DFT results

| compound | case | theory | remark | result |
|---|---|---|---|---|
| Sn-substituted InP (F-43m, 3.7% Sn occupancy on the In site, 7.3×10²⁰ cm⁻³) | periodic doping, neutral charge state, lattice vectors held at pristine r2SCAN+rVV10 values, SOC off | HSE06 on r2SCAN geometries | not checked against measurements | Fermi level relative to the conduction band minimum in the rigid-band model of the undoped host with the same number of electrons 1.006 eV; electronic density of states at EF from the undoped band structure, rigidly filled with the same number of conduction electrons 4.7e+21 per eV per cm³ |
| 2H-stacked MoSe2 (P63/mmc) in which chlorine substitutes for 2.08% of the selenium atoms (impurity density 6.7×10²⁰ cm⁻³) | bulk layered host at its undoped r2SCAN+rVV10 lattice constants, regularly spaced neutral dopants, without spin-orbit effects | LAK on r2SCAN+rVV10 geometries | not checked against measurements; the sampled k-points may miss some valleys | EF relative to the CB edge (undoped host, equal number of excess electrons, jellium countercharge) 0.131 eV |
| InGaZnO4:F (R3m, 2.78% substitution on the O site, [F] = 1.4×10²¹ cm⁻³) | crystal with Ga and Zn in separate layers, periodic array of neutral dopants, site beside 1 Ga and 3 Zn, at the undoped r2SCAN lattice, site symmetry m, no spin-orbit coupling | TASK on r2SCAN geometries | not checked against measurements; another form is close in energy, and other methods may prefer it | EF relative to the CB edge (undoped host, equal number of excess electrons, jellium countercharge) 1.262 eV |
| GaAs:Te (F-43m, [Te] = 1.4×10²¹ cm⁻³, 6.25% of the As sublattice) | periodically repeated neutral dopants, lattice constants fixed at the undoped r2SCAN values, no SOC | LAK on r2SCAN geometries | not checked against measurements; the sampled k-points may miss some valleys | εF − εc 0.652 eV |
| SiGe (F-43m) with Bi on 6.25% of the Ge sites (1.5×10²¹ cm⁻³) | ordered alloy, periodic array of neutral dopants, at the undoped r2SCAN lattice, no spin-orbit coupling | TASK on r2SCAN geometries | not checked against measurements | Fermi level relative to the conduction band minimum in the rigid-band model of the undoped host with the same number of electrons 0.369 eV; electronic density of states at EF from the undoped band structure, rigidly filled with the same number of conduction electrons 6.4e+21 per eV per cm³ |
| Si3Ge (P-4m2) with P on 6.25% of the Ge sites (7.5×10²⁰ cm⁻³) | ordered alloy, periodic array of neutral dopants, at the undoped r2SCAN lattice, no spin-orbit coupling | TASK on r2SCAN geometries | not checked against measurements; the sampled k-points may miss some valleys | εF − εc 0.472 eV |
| β-Ga2O3 (C2/m) with Hf on 4.17% of the Ga sites (1.6×10²¹ cm⁻³) | periodic array of neutral dopants, site beside 6 O, at the undoped r2SCAN lattice, site symmetry m, no spin-orbit coupling | TASK on r2SCAN geometries | not checked against measurements | εF − εc 1.250 eV |
| tetragonal SnO2 (P42/mnm) with 4.17% of the Sn atoms replaced by W (1.1×10²¹ cm⁻³) | periodically repeated neutral dopants, lattice constants fixed at the undoped r2SCAN values, no SOC | HSE06 on r2SCAN geometries | not checked against measurements; dopant states pin the Fermi level, so the carrier count is an estimate | Fermi level relative to the conduction band minimum in the rigid-band model of the undoped host with the same number of electrons 1.080 eV; electronic density of states at EF from the undoped band structure, rigidly filled with the same number of conduction electrons 1.4e+21 per eV per cm³ |
| InGaZnO4:Si (R3m, 11.1% substitution on the In site, [Si] = 1.4×10²¹ cm⁻³) | Ga/Zn layer-ordered crystal, periodic neutral dopants, pristine r2SCAN cell, no SOC | TASK on r2SCAN geometries | not checked against measurements | Fermi level relative to the conduction band minimum in the rigid-band model of the undoped host with the same number of electrons 1.249 eV; electronic density of states at EF from the undoped band structure, rigidly filled with the same number of conduction electrons 2.1e+21 per eV per cm³ |
| β-Ga2O3 (C2/m) with W on 4.17% of the Ga sites (1.6×10²¹ cm⁻³) | periodic array of neutral dopants, site beside 6 O, at the undoped r2SCAN lattice, site symmetry m, no spin-orbit coupling | r2SCAN | not checked against measurements; dopant states pin the Fermi level, so the carrier count is an estimate | εF − εc 0.402 eV |
| 4H-SiC (space group P6₃mc) in which As replaces 2.78% of the C atoms (1.3×10²¹ cm⁻³) | ordered neutral h-site dopants, 4 Si neighbors, undoped-host lattice (r2SCAN), site sym. 3m, w/o SOC | LAK on r2SCAN geometries | not checked against measurements; another form is close in energy, and other methods may prefer it | Fermi level relative to the conduction band minimum in the rigid-band model of the undoped host with the same number of electrons 0.370 eV; electronic density of states at EF from the undoped band structure, rigidly filled with the same number of conduction electrons 7.9e+21 per eV per cm³ |
| GaN (P63mc) with O on 1.39% of the N sites (6.1×10²⁰ cm⁻³) | periodic array of neutral dopants, at the undoped r2SCAN lattice, no spin-orbit coupling | TASK on r2SCAN geometries | not checked against measurements | EF relative to the CB edge (undoped host, equal number of excess electrons, jellium countercharge) 0.947 eV |
| InGaZnO4 (R3m) with Ti on 6.25% of the In sites (7.7×10²⁰ cm⁻³) | crystal with Ga and Zn in separate layers, periodic array of neutral dopants, at the undoped r2SCAN lattice, no spin-orbit coupling | TASK on r2SCAN geometries | not checked against measurements; dopant states pin the Fermi level, so the carrier count is an estimate | Fermi level relative to the conduction band minimum in the rigid-band model of the undoped host with the same number of electrons 0.758 eV; electronic density of states at EF from the undoped band structure, rigidly filled with the same number of conduction electrons 1.3e+21 per eV per cm³ |
| 3C-SiC (F-43m) containing 3.0×10²¹ cm⁻³ of substitutional Te_Si (6.25% of the Si sublattice) | periodically repeated neutral dopants, lattice constants fixed at the undoped r2SCAN values, no SOC | LAK on r2SCAN geometries | not checked against measurements | EF relative to the CB edge (undoped host, equal number of excess electrons, jellium countercharge) 1.415 eV |
| ZnO (space group P6_3mc) doped with 8.8×10²⁰ cm⁻³ of Ta replacing 2.08% of the Zn atoms | neutral dopant in a 3m configuration, repeated periodically, cell clamped at the dopant-free r2SCAN lattice, SO coupling ignored | LAK on r2SCAN geometries | not checked against measurements | Fermi level relative to the conduction band minimum in the rigid-band model of the undoped host with the same number of electrons 1.024 eV; electronic density of states at EF from the undoped band structure, rigidly filled with the same number of conduction electrons 1.7e+21 per eV per cm³ |
| 4H-SiC (P63mc) with Sb on 2.78% of the Si sites (1.3×10²¹ cm⁻³) | periodic array of neutral dopants, site beside 4 C (quasi-cubic), at the undoped r2SCAN lattice, site symmetry 3m, no spin-orbit coupling | r2SCAN | not checked against measurements; another form is close in energy, and other methods may prefer it | EF relative to the CB edge (undoped host, equal number of excess electrons, jellium countercharge) 0.379 eV |